α-cristobalite SiO2(101) with 4.9 single silanols per nm², band of the Hf-Cl stretch of Cl bonded to Hf (mixed with the skeletal bend at Ge bonded to four O; the lower in wavenumber of 2 such; one mode per cell) at the reacting site after the step Ge-O-H* + HfCl4 → Ge-O-HfCl3* + HCl (earlier: GeCl4 binds at O-H and loses Cl as HCl, then H2O replaces the grafted group's Cl with OH, releasing HCl (three times)), 1.6 nm² cell | rev-vdW-DF2 (remark: not checked against measurements; the product may have lower forms; less sure, as it couples to atoms that were held) | IR band intensity per simulation cell (electric field along the surface normal) 12 km/mol
Si(100)-(2×1), with one H on each dimer atom, band of the Si-H stretch of SiH bonded to three Si (3 modes per cell) at the reacting site before the step Si-H* + CoCp2 → Si-C5H5* + CoH(C5H5), 1.2 nm² cell | rev-vdW-DF2 (remark: not checked against measurements) | IR band intensity per simulation cell (electric field along the surface normal) 52 km/mol
hydroxylated monoclinic HfO2(-111), with 2.3 terminal OH and 2.3 bridging OH per nm², band of the bend of OH bonded to two Hf (the 5th highest in wavenumber of 5 such; one mode per cell) at the reacting site after the step O-H* + TiCl4 → O-TiCl3* + HCl, 1.3 nm² cell | GGA-PBEsol (remark: not checked against measurements; the product may have lower forms; rough, from few k-points) | total in-plane IR intensity per cell (both components added) 170 km/mol
β-Si₃N₄(0001) surface terminated with 6.0 NH₂ and 6.0 NH per nm², band of the free N-H stretch of hydrogen-bonded NH2 bonded to Hf and Si (one mode per cell) at the reacting site before the step N-HfCl(NH2)2* + NH3 → N-Hf(NH2)3* + HCl (earlier: HfCl4 binds at N-H and loses Cl as HCl, then NH3 replaces the grafted group's Cl with NH2, releasing HCl (twice)), lateral cell size 1.5 nm² | r2SCAN+rVV10 (remark: not checked against measurements) | IR band intensity per simulation cell (electric field along the surface normal) 6.8 km/mol
Ru(0001) with no preadsorbed species, band of the rock of CH2 bonded to C and three Ru (one mode per cell) at the reacting site before the step ZnEt* → Zn* + Et* (earlier: ZnEt2 dissociates at its bond to Et), lateral cell size 1.0 nm² | rev-vdW-DF2 (remark: not checked against measurements) | IR band intensity per simulation cell (electric field along the surface normal) 0.0 km/mol
Ge(100)-(2×1), with one OH and one H on each dimer, and every OH on the same side of the row, band of the C-C stretch of CH3 bonded to C (mixed with the rock of CH3 bonded to C; the 3rd highest in wavenumber of 3 such; one mode per cell) at the reacting site after the step O-H* + Hf(NEtMe)4 → O-Hf(NEtMe)3* + HNEtMe, 1.3 nm² cell | GGA-PBEsol (remark: not checked against measurements; the product may have lower forms; rough, from few k-points) | total in-plane IR intensity per cell (both components added) 13 km/mol
amorphous InGaZnO4 with 6.9 OH per nm², band of the O-H stretch of hydrogen-bonded OH bonded to Ga and In (one mode per cell) at the reacting site after the step O-H* + O-SiH2(NEt2)* → (O)2SiH2* + HNEt2 (earlier: SiH2(NEt2)2 binds at O-H and loses NEt2 as HNEt2), 1.2 nm² cell | GGA-PBEsol (remark: not checked against measurements; one small patch, and a learned potential made the glass; the product may have lower forms; rough, from few k-points) | total in-plane IR intensity per cell (both components added) 2400 km/mol
bare GaAs(110) surface with no adsorbates, band of the As-Si stretch of Si bonded to As and three C (one mode per cell) at the reacting site after the step SiMe3(NMe2) → SiMe3* + NMe2*, lateral cell size 1.4 nm² | GGA-PBEsol (remark: not checked against measurements; the product may have lower forms) | IR band intensity per simulation cell (electric field along the surface normal) 5.6 km/mol